Compound, Symmetry, Method, Result
Y₂RuGa, P4/mmm, r²SCAN, worst-axis resistivity scaling figure of merit ρ0 × λ 14.5 ×10⁻¹⁶ Ω m²
La₂Pd₃ZnGa₄, P4̄m2, r²SCAN, worst-axis resistivity scaling figure of merit ρ0 × λ 24.3 ×10⁻¹⁶ Ω m²
Au₂GaBi₂, C2/m, r²SCAN, worst-axis resistivity scaling figure of merit ρ0 × λ 20.4 ×10⁻¹⁶ Ω m²
Ca₅PtAu₄, P4/mmm, r²SCAN, worst-axis resistivity scaling figure of merit ρ0 × λ 11.9 ×10⁻¹⁶ Ω m²
Ca₂Cu₃AuAs₄, P4̄m2, r²SCAN, worst-axis resistivity scaling figure of merit ρ0 × λ 53.6 ×10⁻¹⁶ Ω m²
Y5SeS5, C2/m, r²SCAN, worst-axis resistivity scaling figure of merit ρ0 × λ 30.4 ×10⁻¹⁶ Ω m²
CuAl, P2₁/m, r²SCAN, worst-axis resistivity scaling figure of merit ρ0 × λ 15.3 ×10⁻¹⁶ Ω m²
ScCoAl, P6̄2m, r²SCAN, worst-axis resistivity scaling figure of merit ρ0 × λ 33.1 ×10⁻¹⁶ Ω m²
Pd₂PtAg, Cmmm, r²SCAN, worst-axis resistivity scaling figure of merit ρ0 × λ 8.27 ×10⁻¹⁶ Ω m²
La₂BiSe, R3̄m, r2SCAN+rVV10, worst-axis resistivity scaling figure of merit ρ0 × λ 25.1 ×10⁻¹⁶ Ω m²
ZrPt4In, Cmcm, r²SCAN, worst-axis resistivity scaling figure of merit ρ0 × λ 39.2 ×10⁻¹⁶ Ω m²
La2PdAu3In4, P-4m2, r²SCAN, worst-axis resistivity scaling figure of merit ρ0 × λ 22.6 ×10⁻¹⁶ Ω m²
MnPd₅P, P4/mmm, r²SCAN, worst-axis resistivity scaling figure of merit ρ0 × λ 19.1 ×10⁻¹⁶ Ω m²; spin polarisation of the current 39 %
La₂Co₁₂As₇, P6̄, r²SCAN, worst-axis resistivity scaling figure of merit ρ0 × λ 67.3 ×10⁻¹⁶ Ω m²; spin polarisation of the current 65 %
TiNbPt₂, Cmmm, r²SCAN, worst-axis resistivity scaling figure of merit ρ0 × λ 13.8 ×10⁻¹⁶ Ω m²
NiTi₃S₆, R3̄, r²SCAN, worst-axis resistivity scaling figure of merit ρ0 × λ 44.4 ×10⁻¹⁶ Ω m²; spin polarisation of the current -30 %
PdAuGa₄, P4/mmm, r²SCAN, worst-axis resistivity scaling figure of merit ρ0 × λ 10.8 ×10⁻¹⁶ Ω m²
CaPtSn, Pnma, r²SCAN, worst-axis resistivity scaling figure of merit ρ0 × λ 32.7 ×10⁻¹⁶ Ω m²
MgRhIr₂B, P4/mmm, r²SCAN, worst-axis resistivity scaling figure of merit ρ0 × λ 12.7 ×10⁻¹⁶ Ω m²
Pt₈Au, Immm, r²SCAN, worst-axis resistivity scaling figure of merit ρ0 × λ 6.16 ×10⁻¹⁶ Ω m²
ErRhSi, Pnma, r²SCAN, worst-axis resistivity scaling figure of merit ρ0 × λ 28.6 ×10⁻¹⁶ Ω m²
Ru3AlSi2, P4/mmm, r²SCAN, worst-axis resistivity scaling figure of merit ρ0 × λ 13.5 ×10⁻¹⁶ Ω m²
Hf₂Pt₂Au, P4/mbm, r²SCAN, worst-axis resistivity scaling figure of merit ρ0 × λ 17.5 ×10⁻¹⁶ Ω m²
SrPd₅Bi₂, Immm, r²SCAN, worst-axis resistivity scaling figure of merit ρ0 × λ 23.0 ×10⁻¹⁶ Ω m²
Ba₂Pd₃Zn₅, Ibam, r²SCAN, worst-axis resistivity scaling figure of merit ρ0 × λ 22.8 ×10⁻¹⁶ Ω m²
Ca3Zn3Al, C2/m, r²SCAN, worst-axis resistivity scaling figure of merit ρ0 × λ 32.4 ×10⁻¹⁶ Ω m²
YIr₆Ge₃Si, P6̄m2, r²SCAN, worst-axis resistivity scaling figure of merit ρ0 × λ 28.7 ×10⁻¹⁶ Ω m²
Sr₂Sc₂Bi₂As, I4/mmm, r2SCAN+rVV10, worst-axis resistivity scaling figure of merit ρ0 × λ 129 ×10⁻¹⁶ Ω m²
ordered AgGa₀.₅Al₀.₅, C2/c, r²SCAN, worst-axis resistivity scaling figure of merit ρ0 × λ 12.5 ×10⁻¹⁶ Ω m²
LaMn4Am3O12, Pm, r2SCAN+U, worst-axis resistivity scaling figure of merit ρ0 × λ 863 ×10⁻¹⁶ Ω m²; spin polarisation of the current -58 %
Y₄Pt₅Cu, C2/m, r²SCAN, worst-axis resistivity scaling figure of merit ρ0 × λ 31.1 ×10⁻¹⁶ Ω m²
Ti6RuAs2, P-62m, r²SCAN, worst-axis resistivity scaling figure of merit ρ0 × λ 31.4 ×10⁻¹⁶ Ω m²; spin polarisation of the current 23 %